Compound & Space group & System & Method & Result & experiment \\
\hline
Cr$_2$Ti & No. 227 & P = 4 GPa & r²SCAN & unit-cell parameter a 6.767 Å; ρ 6.510 g/cm^3; average nearest-neighbor distance 2.530 Å; min. Ti–1NN distance 2.806 Å; maximum distance from Ti to its first-shell neighbors 2.930 Å; ΔV/V$_0$ -1.781 % & Cr2Ti (face-centred cubic, low-temperature form, Fd-3m) at ambient pressure: a = 6.94 Å \\
PSc$_4$Se$_3$ & No. 139 & - & LDA & near-Fermi-level density of states (DOS, window half-width ≈ 0.2 eV) 0.451 states/eV per atom & - \\
Ag$_2$AlNi$_3$ & No. 12 & - & PBEsol+DMFT & long-time d-shell moment in the paramagnet (maximum over sites) 0.137 μ_B; max. instantaneous d moment 0.981 μ_B; quasiparticle mass renormalization 1.530 & - \\
BaFeRhO6 & P312 & at 1.5 GPa & CHGNet 0.3.0 (machine-learned potential) & B$_0$ 75 GPa & - \\
F$_6$NiRh & No. 148 & - & r²SCAN & net magnetization 0.38 Bohr magnetons per atom & - \\
Al$_2$Ga$_4$PSb$_5$ & No. 146 & -3% equibiaxial strain in (10$\bar{1}$0) & r²SCAN & strain energy 20.20 meV atom⁻¹; half-trace of the in-plane stress tensor (compression negative) -3.921 GPa & - \\
Nb4W2Mo3 & P-3m1 & - & PET-OMAD-S (machine-learned potential) & isotropic shear modulus μ (Hill approximation) 72.03 GPa; E$_{Hill}$ 194.4 GPa; C$_{11}$ 306.0 GPa; C$_{12}$ 165.1 GPa; C$_{13}$ 173.5 GPa; C$_{33}$ 296.1 GPa & - \\
CN$_3$Nb$_3$Ti & No. 156 & +1.6% equibiaxial strain in (0001) & OFR2 & near-Fermi-level density of states (DOS, window half-width ≈ 0.2 eV) 0.429 states/eV per atom; strain energy 4.179 meV atom⁻¹; half-trace of the in-plane stress tensor (compression negative) 4.011 GPa & - \\
AlInMn$_2$ & No. 123 & - & MACE-MPA-0 (machine-learned potential) & V/N 15.3 Å³ per atom & - \\
Mo$_3$S$_2$Se$_2$Te$_2$ & No. 8 & - & HSE06 & calculated energy gap 1.16 eV & - \\
Cd2ZnGe2O7 & P-421m & - & PBEsol & heat of formation -1.40 eV atom⁻¹ & - \\
InAl2GaSb3As & Pm & - & PET-OMat-S (machine-learned potential) & B$_0$ 47 GPa & - \\